{"compound": "cubic YAlF6", "space_group": "Fm-3m", "system": "fixed YGaF6 cell", "method": "r²SCAN", "average nearest-neighbor distance [Å]": 1.885, "Al-site bond length averaged over the 6 nearest neighbours [Å]": 1.837}
{"compound": "cubic La3YO", "space_group": "Pm-3m", "method": "sX-LDA", "calculated bandgap energy [eV]": 0.00}
{"compound": "trigonal In6P4AsSb", "space_group": "P3m1", "method": "PBEsol", "elastic stiffness c44 [GPa]": 22.52, "Hill-averaged Poisson ratio": 0.297, "Vickers hardness predicted by an empirical model [GPa]": 4.175, "polycrystalline longitudinal elastic wave velocity vl [km/s]": 4.325, "S-wave velocity of the polycrystalline material [km/s]": 2.323, "ΘD (elastic) [K]": 256.6}
{"compound": "AlSb", "space_group": "F-43m", "system": "-0.75% biaxial strain in the (110) plane", "method": "DD-PBE0", "calculated bandgap energy [eV]": 1.60, "lab value": "unstrained AlSb (zincblende, F-43m): band gap 1.58 eV (300 K)"}